DFT results

| crystal | symmetry | theory | mean atomic volume [A^3/atom] |
|---|---|---|---|
| Y3AsN4 | I-43m | r2SCAN | 14 |
| TlAgAl₂Si₂O₈ | No. 146 | r2SCAN | 18 |